First-principles data

Q: What does DFT (PBEsol) give for a neutral F vacancy (site 3 of 3) in Cs3CuF6 (P-1) (30-atom cell, from the pure elements)?
A: The formation energy is 2.0 eV.

Q: What does v2-sregTM give for Pb at the Sb position in a sheet of GeSbTe3 (1 of 8 replaced)?
A: The work function is 5.0 eV.

Task: estimate the DFT (PBEsol) result for the (001) Nb4S2Se2Ta surface (C2/m) (film 6.9 angstroms in thickness).
Answer: theoretical band gap 0.0 eV

Q: What does r2SCAN meta-GGA give for a neutral native O interstitial in Cu6SnO8 (copper tin oxide) (Fm-3m) (30 atoms per supercell, pure elements as reference)?
A: The formation energy is 0.7 eV.

Task: estimate the HSE06 hybrid DFT result for Ag at the Cu position in Cu2HgS2SiTe2 (C2) (1 of 8 replaced).
Answer: theoretical widest gap near the Fermi level 1.086 eV and theoretical gap between filled and empty levels 1.086 eV

Task: estimate the CHGNet 0.3.0+D3(BJ) (machine-learned potential) result for SrNi2F6 (strontium nickel fluoride) (C2/m).
Answer: volume 14 Å³/atom

Task: estimate the HSE06 hybrid DFT result for the (11-20) surface of SrGeF6 (R-3m) (3.6 Å film).
Answer: surface energy 0.2 J/m2

Q: What does DFT-LDA give for a neutral vacancy on the Ta sublattice in Ta2NbB6 (tantalum niobium boride) (P-31m) (supercell of 27 atoms)?
A: The density of states within about 0.4 eV of the Fermi level is 0.237 states/eV per atom.